Computed values

formula; system; functional; remark; result
O vacancy in the vicinity of the a-InGaZnO4/a-Al2O3 interface; 0.6 Å deep in a-Al2O3 from interface 1, bonded to 3 Al, for EF at the valence band edge of a-InGaZnO4 and O2 molecules as the reservoir; HISS; "one site in one model; not checked against measurements"; formation energy of the defect with charge q = 0 7.04 eV
Mo((CH3)3CNH)(NH3) adsorbed on Mo/N-terminated β-Mo2N(001); -; rev-vdW-DF2; this method missed its lab check; formation energy ΔEf with respect to solid molybdenum and gaseous CH4, NH3 and H2 1.60 eV
Ru(C2H5)(CO) on Ru(10-15); -; optB88-vdW//rev-vdW-DF2; the same calculation in rev-vdW-DF2 missed its lab check; formation energy ΔEf with respect to solid ruthenium and gaseous CH4, H2O and H2 1.65 eV
CH2C(O)O on Pt(111); -; RPBE//rev-vdW-DF2; the same calculation in rev-vdW-DF2 missed its lab check; ΔEf (vs. CH4(g), H2O(g), H2(g)) 4.44 eV
vacant oxygen site near the boundary between amorphous Al2O3 and the (-201) face of β-phase Ga2O3; 5.4 Å into the amorphous Al2O3 from interface 2, at a site bonded to 3 Al, Fermi level at the VBM of β-Ga2O3, against O2 molecules; HISS; "one site in one model; not converged with the cell's size; not checked against measurements"; formation energy of the defect with charge q = +1 1.54 eV
MoH2(EtCp) adsorbed on Mo(110); -; rev-vdW-DF2; this method missed its lab check; formation energy with Mo(s), CH4(g) and H2(g) as reference states 4.31 eV
SiF2N(CH3)2 adsorbed on the Si-terminated (10-11) surface of hexagonal MoSi2; -; RPBE//rev-vdW-DF2; the same calculation in rev-vdW-DF2 missed its lab check; formation energy relative to CH4(g), NH3(g), SiH4(g), HF(g) and H2(g) -0.57 eV
SiCl adsorbed on Rh(211) with an Si precoverage of 23.4 nm⁻²; surface cell area 1.07 nm²; rev-vdW-DF2; "this method missed its lab check on clean surfaces; the surface itself rearranges; the layer rearranges into a lower form than its reference; an adsorbed state may be short-lived"; "ΔEf (vs. SiH4(g), HCl(g), H2(g)) 1.89 eV; adsorption energy relative to that on the clean surface (positive = destabilized) 5.55 eV"
interstitial H near the Si4O5N2/Si(001) interface; 1.3 Å into the Si from interface 1, bonded to 1 Si at charge +1, bonded to 1 Si at charge -1, Fermi level at the VBM of Si, against H2 molecules; DFT-HSE06; "one site in one model; includes a wider rearrangement of the stack; not converged with the cell's size; its depth differs with its charge; not checked against measurements"; formation energy of the defect with charge q = -1 0.89 eV
N_O in amorphous In-Ga-Zn-O (In:Ga:Zn = 1:1:4); averaged over sites, EF = CBM, ½N2 and ½O2 references; DFT-HSE06; "a learned potential made the glass; not checked against measurements, and a related check on crystals missed"; "formation energy at charge +1 5.56 eV; formation energy at charge -1 3.95 eV"
CH3CCH3 adsorbed on Si-terminated NiSi2(111); -; RPBE//rev-vdW-DF2; the same calculation in rev-vdW-DF2 missed its lab check; formation energy with CH4(g) and H2(g) as reference states 3.39 eV
interstitial H near the interface of amorphous HfO2 on amorphous Al2O3; 0.8 Å into the amorphous Al2O3 from interface 2, bonded to 1 O at charge +1, bonded to 2 Hf at charge -1, Fermi level at the VBM of amorphous HfO2, against H2 molecules; HISS; "one site in one model; its depth differs with its charge; not checked against measurements"; formation energy of the defect with charge q = +1 -3.50 eV
AlBrI adsorbed on Al/Sc-terminated Al3Sc(111); -; r²SCAN+rVV10//rev-vdW-DF2; the same calculation in rev-vdW-DF2 missed its lab check; formation energy ΔEf with respect to solid aluminum and gaseous HBr, HI and H2 -3.50 eV
CHC adsorbed on Si-terminated NbSi2(10-12); -; optB88-vdW//rev-vdW-DF2; the same calculation in rev-vdW-DF2 missed its lab check; formation energy with CH4(g) and H2(g) as reference states 2.09 eV
F_O in amorphous In-Ga-Zn-O (In:Ga:Zn = 3:1:1); averaged over sites, EF = CBM, ½F2 and ½O2 references; HSE06 (relaxed in HSE06); "a learned potential made the glass; not checked against measurements; the sites that gave a value needn't be typical; some sites trap no further electrons; some of its traps are shallow in r2SCAN, and may ionise in a larger cell"; formation energy at charge -1 0.60 eV
interstitial H in amorphous In-Ga-Zn-O with an In:Ga:Zn atomic ratio of 1:3:2; site-averaged, EF at the CBM, relative to ½H2; HSE06 (relaxed in HSE06); "a learned potential made the glass; not checked against measurements; some of its traps are shallow in r2SCAN, and may ionise in a larger cell"; formation energy at charge -1 0.46 eV
O-vacancy defect in a-In-Ga-Zn-O of metal composition In:Ga:Zn = 2:1:2 (atomic); site-averaged, EF at the CBM, relative to ½O2; DFT-HSE06; "a learned potential made the glass; not checked against measurements"; formation energy at charge +2 2.84 eV
interstitial N2 molecule in amorphous In-Ga-Zn oxide (In:Ga:Zn = 5:1:3); at a site next to a void, relaxing in charge state 0 to molecular N2 with one N not bonded to any metal and the other bonded to Zn at 2.40 Å, Fermi level at the CBM, relative to N2 gas; DFT-HSE06; "a learned potential made the glass; not checked against measurements; without dispersion; one site in one model"; formation energy at charge 0 1.89 eV
AlCl3I on Al-terminated γ-TiAl(110); -; optB88-vdW//rev-vdW-DF2; "the same calculation in rev-vdW-DF2 missed its lab check; some starts fell apart, so it may be short-lived"; formation energy ΔEf with respect to solid aluminum and gaseous HCl, HI and H2 -6.27 eV
adsorbed atomic C on Al-terminated Al3Ti(110); -; RPBE//rev-vdW-DF2; the same calculation in rev-vdW-DF2 missed its lab check; formation energy with CH4(g) and H2(g) as reference states 2.52 eV
CH3CH2CHC on the Co/Si-terminated (110) surface of CoSi2; -; optB88-vdW//rev-vdW-DF2; the same calculation in rev-vdW-DF2 missed its lab check; formation energy with CH4(g) and H2(g) as reference states 3.21 eV
interstitial Cl in a-InGaZnO4 at a reduced density of 5.24 g/cm³; site-averaged, EF at the CBM, relative to ½Cl2; DFT-HSE06; "a learned potential made the glass; not checked against measurements"; formation energy at charge -1 -1.37 eV
interstitial O in amorphous In-Ga oxide (In:Ga = 2:1); at a site where it rests at charge 0 as a peroxide ion, with O bonded to In at 2.14 Å, In at 2.15 Å, and O bonded to In at 2.27 Å, In at 2.28 Å, In at 2.63 Å, Fermi level at the conduction band minimum, against ½O2; DFT-HSE06; "a learned potential made the glass; not checked against measurements, and a related check on crystals missed; one site in one model; includes a lasting rearrangement of the glass"; formation energy at charge 0 0.53 eV
CH2C(O)O adsorbed on Ir(111) with an O precoverage of 9.7 nm⁻²; surface cell area 1.03 nm²; rev-vdW-DF2; "this method missed its lab check on clean surfaces; the layer rearranges into a higher form than its reference, and a lower one may exist; the search may have missed a lower arrangement of the layer"; "ΔEf (vs. CH4(g), H2O(g), H2(g)) 3.44 eV; adsorption energy relative to that on the clean surface (positive = destabilized) 1.16 eV"